When IM2 (aqueous Hf–O cleavage by HF$_2$⁻, Hf(OH)$_3$-OHf(OH)$_3$ cluster model of HfO$_2$) (no further explicit waters, etchant at 1 mol/L, a path on which the metal first binds the new group; at this point: with the bond whole and a new group other than water on the metal) is calculated with ωB97M-V/SMD//B3LYP-D4, the WBI of the Hf–O bond to the leaving group is 0.88.